1. orthorhombic ordered Cd0.5Zn0.5S(100) surface (Pna21, No. 33), 10.2 Å thick layer: HISS computed bandgap 3.29 eV
2. Ti2GaGe3 (Amm2): PET-OMAD-S (machine-learned potential) volume per atom 15.5 Å3/atom
3. monoclinic In2Al (C2/c, No. 15): HSE06 mean density of states in a window of roughly ±0.2 eV centred on E_F 0.387 states/eV per atom
4. orthorhombic Cs2Te3(100) surface (Immm, No. 71), 4.4 Å thick layer: PBEsol valence band maximum below the vacuum level 3.49 eV